compound, space group, system, method, remark, calculated energy band gap [eV]
Rh7Sn3, C2/m, under 3 GPa, TASK, -, 0.00
BrCl2IPdRb2, Amm2, -, M08-SO, -, 4.79
Fe2NbZr3, P4/mmm, -, HSE06, -, 0.00
Cd2SSe3Sn, Cm, "+3.6% [001] uniaxial strain, lateral dimensions fixed", B3PW91, -, 2.40
Au7Al, I4/mmm, -, HSE06, -, 0.00
MoV9W, Cm, under 1.5 GPa, PBEsol, -, 0.00
C10H8ClNO2S, P-1, -, HISS, -, 5.31
AsBaFHg, P4/nmm, -, HSEsol, -, 0.00
Cu2Se4ZnZr, I-42m, -, HSE12, -, 2.14
NiPt3S8, R-3m, -, rev-vdW-DF2, doubtful: the gap is so narrow that the bands may be crossed or inverted, 0.08
In2Al4P5Sb, P3m1, -, HSE06, -, 1.00
Ta2Ir, I4/mmm, +2% uniaxial strain along [001], HSE06, -, 0.00
AuCd2, Immm, -, HSE06, -, 0.00
Al2LaO6Sc, P-3m1, -, TASK, -, 4.87
Mo7Ni, P2/m, -, PBEsol, -, 0.00
copper monoxide (CuO), P4_2/mmc, applied [001]–[100] shear of +4.5%, LAK, -, 0.00
S3SeTe4Zn8, C2, -, HSE06, -, 2.42
IrCuAl2, Cmme, -0.8% uniaxial strain along [010], HSE06, -, 0.00
CdPb2S4Sn, C2/m, -, HSE06, -, 0.86
CoIrMoRh, Pmmm, -, HSE06, -, 0.00
C3NbTa3W2, P3m1, -, LDA, -, 0.00
Hf4Ru3Zn, P4/mmm, on the lattice of Hf4Fe3Zn, HSE03+SOC, -, 0.00
CrLiTe2, P-3m1, magnetic moments in a 120° spiral, HSE06, -, 0.51
AlBCu2S4, P1, -, r2SCAN, -, 1.24